DFT results

Y₈SnAs₃Te₄ (R3̄m) by r2SCAN+rVV10 => E_form -1.65 eV per atom
HfSnF₆ (C2/m) by r²SCAN => calculated band gap 4.94 eV
V₂WRu (Fm3̄m) by r²SCAN => shortest V–Ru bond length 2.62 Å, shortest V–W bond length 2.62 Å
Ba2SnVO6 (I4/mmm) by r2SCAN+U => calculated band gap 1.20 eV
RhIrSe6 (P-1) by r²SCAN => imaginary part of the dielectric constant due to interband transitions at 3 eV 17, imaginary part of the dielectric constant due to interband transitions at 5 eV 7.0
CeGdO₂Br₂ (P4mm) by r2SCAN+rVV10 => me* 2.40 m_e
Sr2Cu4As3P (P-4m2) by r²SCAN => P 3p orbital occupancy per atom 4.0, band center ε_3p − EF of occupied P states -3.64 eV
Am₆WO₁₂ (R3̄) by r²SCAN => avg. Bader charge (Am) 2.06 e, avg. Bader charge (W) 3.10 e, avg. Bader charge (O) -1.29 e
V₃WRu₂ (P4/mmm) by r²SCAN => ωp 4.00 eV, root-mean-square Fermi velocity 3.42 ×10⁵ m/s, ρλ 12.0 ×10⁻¹⁶ Ω m², ωp,min 3.47 eV, largest principal value of ωp 4.24 eV, resistivity scaling figure of merit ρλ for the best axis 10.5 ×10⁻¹⁶ Ω m²
Sc6FeSb2 (P-62m) by r²SCAN => reflectance at 450 nm 40 %, reflectance at 550 nm 43 %, reflectance at 633 nm 45 %, reflectance at 650 nm 46 %
LiNbSeS (P3̄m1) by r²SCAN => avg. Bader charge (Li) 0.89 e, avg. Bader charge (Nb) 1.43 e, avg. Bader charge (Se) -1.10 e, avg. Bader charge (S) -1.22 e
CsTl₂TmCl₆ (R3) by r2SCAN+rVV10 => conduction-band effective mass parallel to the ab plane 1.4 m_e, electron mass parallel to the c-axis 0.70 m_e
Ag₆MnGeS₈ (F4̄3m) by HSE => calculated band gap 0.00 eV
Ge₅Se₆ (C2/m) by r²SCAN => N_4s(EF) of Ge in states/(eV·Ge atom) 0.21, N_4p(EF) of Ge in states/(eV·Ge atom) 0.097, N_4p(EF) of Se in states/(eV·Se atom) 0.42
CeSeF (P4/nmm) by r²SCAN => shortest Ce–F bond length 2.58 Å, shortest Ce–Se bond length 3.05 Å
Sc₃Cu₂Zn₇ (R3̄m) by r²SCAN => shortest Cu–Zn bond length 2.49 Å, distance between nearest zinc atoms 2.53 Å, shortest Sc–Cu bond length 2.96 Å, shortest Sc–Zn bond length 2.97 Å
Sc8AsSe3S4 (R-3m) by r²SCAN => bulk resistivity times mean free path along the axis where the product is largest 23.8 ×10⁻¹⁶ Ω m²
Ti3CrIr2 (Cmmm) by r²SCAN => shortest Ti–Cr bond length 2.55 Å, shortest Ti–Ir bond length 2.65 Å
CaThB₈ (Cmmm) by r²SCAN => DOS at the Fermi level 0.16 per eV per atom
C₁₄H₁₁N₃O₂ (P1̄) by r2SCAN+rVV10 => DOS effective mass md* of the conduction band 11 m_e, conduction band effective density of states Nc at 300 K 9.4e+20 cm⁻³, CB1–CB2 separation 0.04 eV, mh 15 m_e, mdh* 10 m_e, effective density of states for holes at T = 300 K 8.1e+20 cm⁻³
TlAg₂NiF₈ (P2/m) by r2SCAN+U => VB1–VB2 splitting in the spin channel of the VBM 0.47 eV
C₃H₈CaNO₇P (P2₁) by r2SCAN+rVV10 shifted to the HSE06 gap => long-wavelength limit of the optical refractive index n∞ 1.60, high-frequency dielectric constant 2.55, RI at 589 nm 1.61, optical birefringence (λ → ∞) 0.053, birefringence at a wavelength of 589 nm 0.056, reciprocal dispersive power 71
LiV2B6 (P6/mmm) by r²SCAN => CIELAB lightness L* 82, a* (CIELAB colour) -4, b* 14, CIELAB chroma C* 14
La4PdTe3 (Cmmm) by r2SCAN+rVV10 => reflection dip wavelength λ_dip 650 nm, reflectance at the dip minimum 19 %